Task: estimate the PET-MAD-S 1.6 (machine-learned potential) result for the monoclinic NbVO5(010) surface (Cm, #8) (d_slab = 7.4 Å).
Answer: specific surface energy 0.45 J/m2

Task: estimate the GGA-PBE result for the orthorhombic TiNbO4(010) surface (Cmmm, #65) (d_slab = 13.5 Å).
Answer: electron work function 4.56 eV

Task: estimate the LDA result for the monoclinic Te5Se(100) surface (C2, #5) (d_slab = 17.5 Å).
Answer: electron affinity (EA) 4.78 eV

Task: estimate the BLYP result for a neutral Se interstitial in GeSb2Se4 (R-3m) (28-atom cell, from the pure elements) (remark: doubtful: it includes the strain energy of another functional's geometry).
Answer: defect formation energy 3.77 eV

Task: estimate the GGA-PBE result for the monoclinic GeSiO4(001) surface (P2_1/c, #14) (d_slab = 4.7 Å).
Answer: ionization energy 8.19 eV

Q: What does SevenNet-0 (machine-learned potential) give for MnNi2Pd3Ge3 (Amm2)?
A: The arithmetic mean of the Voigt and Reuss shear moduli is 20.58 GPa, the Young's modulus (Voigt–Reuss–Hill average) is 58.27 GPa, the maximum phonon frequency at Γ (simulation cell) is 230.1 1/cm, the Poisson's ratio (Voigt–Reuss–Hill average) is 0.416, the polycrystalline P-wave velocity is 3.949 km s⁻¹ and the isotropic aggregate VS is 1.500 km s⁻¹.

Q: What does GGA-PBE give for the trigonal HgZnS2(11-20) surface (P3m1, #156) (d_slab = 7.9 Å)?
A: The electron affinity (EA) is 4.32 eV.

Q: What does PET-MAD-S 1.6+D3(BJ) (machine-learned potential) give for Ba7SrZn4S12 (Pm)?
A: The arithmetic mean of the Voigt and Reuss shear moduli is 28.82 GPa, the Young's modulus (Voigt–Reuss–Hill average) is 71.88 GPa, the maximum phonon frequency at Γ (simulation cell) is 331.4 1/cm, the mixing enthalpy with respect to Pnma Sr2ZnS3 and Pnma Ba2ZnS3 is -0.339 meV per atom, the Poisson's ratio (Voigt–Reuss–Hill average) is 0.247 and the polycrystalline P-wave velocity is 4.354 km s⁻¹.